Simulation summary

Si2Cl6(ad) → SiCl2SiCl3(ad) + Cl(ad) on NiSi(111) (Ni/Si-terminated) with dmap precoverage 1.9 nm⁻², 1.54 nm² cell, dmap: 1-dimethylamino-2-propoxide by r2SCAN+rVV10//rev-vdW-DF2 (remark: the same calculation in rev-vdW-DF2 missed its lab check on clean surfaces' barriers; the layer has a lower arrangement that the search missed; the saddle is mainly another motion than the bond's breaking) → E_a from the adsorbed reactant 0.53 eV, E_TS relative to the gas-phase reactant -0.05 eV